{"formula": "O vacancy in the interfacial region of orthorhombic Hf0.5Zr0.5O2(100) on amorphous Al2O3", "case": "5.9 Å into the orthorhombic Hf0.5Zr0.5O2 from interface 1, total charge 0, reaction: among the atoms of the O vacancy + H2, a step that breaks Zr-H and Hf-H and forms Hf-H", "xc": "r2SCAN meta-GGA", "remark": "one path at one site in one model; a more direct path may be much lower; a doubtful saddle; no saddle lies above both ends; not checked against measurements", "ETS − E(site⁰) − E(H2, gas) [eV]": -0.34}
{"formula": "gas-phase dissociative ionization e⁻ + Sc(NMe2)3 → Sc(NMe2)2 + NMe2⁺ (rearranged) + 2 e⁻", "xc": "PBE0-D3(BJ)//ωB97X-D3(BJ)", "remark": "not checked against measurements", "thermodynamic threshold energy at 0 K [eV]": 9.45}
{"formula": "In-Ga-O in the amorphous phase (In:Ga at. ratio 1:5)", "case": "O atom (of a hydroxyl; neighbours Ga at 1.91 Å (which has 5 O), Ga at 1.96 Å (5 O); H at 0.986 Å; 0.99 Å from the defect) at interstitial H (charge -1; as a hydroxyl; nearest metals Ga at 2.4 Å, Ga at 2.5 Å, Ga at 2.5 Å, Ga at 2.7 Å and Ga at 2.8 Å)", "xc": "LAK on r2SCAN geometries", "remark": "such values missed their lab check; a learned potential made the glass; metals trap two of the electrons, and in HSE06 such forms are almost never as stable as charge +1", "electric quadrupole coupling constant C_Q of the O-17 nucleus [MHz]": 6.62, "quadrupolar asymmetry parameter ηQ": 0.63}
{"formula": "heavily Mo-doped In2O3 (Ia-3) with 3.12% substitution on the In sublattice (9.5×10²⁰ cm⁻³)", "case": "r2SCAN cell dimensions of the dopant-free crystal, periodic neutral dopants on 6-coordinate sites with O ligands, local point group -3, spin-orbit effects excluded", "xc": "LAK on r2SCAN geometries", "remark": "the same calculation in HSE06 missed its lab check; another form is close in energy, and other methods may prefer it; dopant states pin the Fermi level, so the carrier count is an estimate", "calculated bandgap shift upon doping, measured between the host-like band edges [eV]": 0.082}
{"formula": "an α-In2Se3-type monolayer of GaInSSe2 (Se-Ga-S-In-Se from the bottom)", "case": "the polar form is the one with its fourfold metal below, uniform polarization reversal at fixed lattice, starting with the fourfold metal below and sixfold above, s is the path length over all atoms", "xc": "r2SCAN+rVV10", "remark": "not checked against measurements", "E(s) − E(0) at s = 2.22 Å [meV per 5-atom cell]": 387.7, "E(s) − E(0) at s = 2.56 Å [meV per 5-atom cell]": 466.8, "E(s) − E(0) at s = 2.89 Å [meV per 5-atom cell]": 534.0, "E(s) − E(0) at s = 3.23 Å [meV per 5-atom cell]": 578.2, "E(s) − E(0) at s = 3.56 Å [meV per 5-atom cell]": 595.4, "E(s) − E(0) at s = 3.89 Å [meV per 5-atom cell]": 599.5}
{"formula": "the reaction ZnF* → Zn* + F* on Pt(111)", "xc": "RPBE//rev-vdW-DF2", "intrinsic activation energy of the surface step, from the adsorbed reactant [eV]": 1.47}
{"formula": "an O vacancy with added H near the interface of Al2O3 on GaN(0001)", "case": "1.1 Å into the amorphous Al2O3 from interface 2, the N face, (000-1), of GaN against Al2O3", "xc": "HISS", "remark": "one site in one model; the passivant doesn't stay bonded at the defect; the defect moves or rebonds away from this site; includes a wider rearrangement of the stack; its depth differs with its charge; the same calculation in HSE06 missed its lab check", "energy of the +3/+1 transition level relative to the valence-band edge of GaN [eV]": 2.56}
{"formula": "amorphous InGaZnO_x (In/Ga/Zn molar ratio 3/2/1)", "case": "In atom (bonded to 6 O at 2.02 to 2.50 Å), quenched, defect-free, sample ID 5", "xc": "LAK on r2SCAN geometries", "remark": "such values missed their lab check, which had only other elements; a learned potential made the glass", "¹¹⁵In NMR quadrupolar coupling parameter C_Q [MHz]": -283}
{"formula": "InP", "sg": "F-43m", "case": "struck P lattice atom, PKA coordinated by 4 In, 144-atom supercell, 0 K, recoil about 3° off [110] and 33° from the direction to a bonded neighbor, impact parameter 0.2 Å with the P atom 4.2 Å ahead, single trajectory, PKA energy 17.2 eV", "xc": "r2SCAN meta-GGA", "remark": "not checked against measurements", "total formation energy of the relaxed residual defects [eV]": 5.38}
{"formula": "diamond (Fd-3m) with Bi on 1.56% of the C sites (2.8×10²¹ cm⁻³)", "case": "periodic array of neutral dopants, at the undoped r2SCAN lattice, no spin-orbit coupling", "xc": "r2SCAN meta-GGA", "remark": "not checked against measurements; its carriers are neither clearly free nor bound", "energy shift of the top of the valence band on doping, with the cores of the host atoms lined up [eV]": 0.307, "remaining spectral weight at the top of the valence band [%]": 75, "projection of the VBM state onto Bi [%]": 9.8, "ΔE_CBM (doped minus undoped, host cores aligned) [eV]": -0.208, "retained spectral weight at the conduction band minimum (CBM) [%]": 86, "Bi character of the CBM [%]": 11}
{"formula": "VC", "sg": "Fm-3m", "case": "migration of the B interstitial, B2H6/H2 atmosphere at 1 bar per gas, treated as a dilute solid solution with no compound precipitation", "xc": "PBEsol + harmonic transition-state theory on rescaled r2SCAN geometries and vibrations", "remark": "not checked against measurements; run without spin, though r2SCAN would give the crystal moments", "log₁₀ of the permeability Φ (atoms m⁻¹ s⁻¹) at 100 °C": -26.3, "log₁₀ of the permeability Φ (atoms m⁻¹ s⁻¹) at 400 °C": -2.2}
{"formula": "the aqueous cleavage of the Si-O bond of Si(C(CH3)3)(OH)2-OSiH3 (a cluster model of a low-k film or a silane's monolayer) by H3PO4", "case": "3 further explicit waters, etchant at 1 mol/L, an alternative to the lowest path found, associative path", "xc": "r2SCAN-D4/SMD//B3LYP-D4", "remark": "this method missed its lab check", "overall free-energy barrier ΔG‡ (25 °C, largest climb from the reactants or any earlier minimum) [kJ/mol]": 95.1}
{"formula": "alpha-Al2O3", "case": "Y_Al–C_O complex, charge +1, spin 1/2, about C1 symmetry, nucleus: O with 3 Al at 1.83 to 2.12 Å and 1 Y at 2.22 Å, 2.57 Å from the atom with the most spin", "xc": "r2SCAN on HSE06 geometries", "remark": "a lower, rearranged state exists", "¹⁷O nuclear quadrupole coupling e²Qq/h [MHz]": 2.68, "site spin magnetisation (Voronoi-cell integration) [electrons]": 0.046}
{"formula": "uncovered (111) face of aluminum", "case": "surface Al atom (bonded to 9 Al, and to N of the adsorbate; 0.2 Å above the adsorbate-free surface's top heavy atom; one of 2 alike) beside the adsorbed product of the step N2H4 → NH2* + NH2* (N2H4 dissociates at its N-N bond), θ = 0.91 nm⁻²", "xc": "RPBE ΔSCF on r2SCAN+rVV10 geometries", "remark": "its lab check passed, but had no case like this; the product may have lower forms", "EB(Al 2p3/2) (EF = 0, calibrated to one experimental line) [eV]": 73.06, "Al 2p3/2 CLS relative to the substrate component [eV]": 0.42}
{"formula": "clean Ag(111) single-crystal surface", "case": "ordered monolayer of the carboxylic acid C12H22O2 (R-COOH → RCOO* + ½ H2, R = undec-10-enyl), molecular coverage 4.63 nm⁻², 1 per periodic cell", "xc": "optB88-vdW on rev-vdW-DF2 geometries", "remark": "this kind of calculation missed its lab check; such changes were mostly too negative; noisy by about 0.05 eV", "work function change upon coating [eV]": -0.14}
{"formula": "short-circuited WN(0001)/Zn0.67Mg0.33O(0001)/WN(0001) capacitor with a wurtzite film and W-terminated electrodes", "case": "8 cation layers, chemically ordered alloy with zigzag chains of the minority cation, NiAs-structured WN strained to fit the film, single ferroelectric domain", "xc": "r2SCAN+rVV10", "remark": "not checked against measurements; an interface reacted; carriers spilled into the film in r2SCAN+rVV10, so barriers and fields reflect a pinned band edge, not the interface", "P⊥ (E = 0, mid-film structure, vs. layered hexagonal) [μC/cm²]": 82.6, "electric displacement D at the film center [μC/cm²]": 82.4}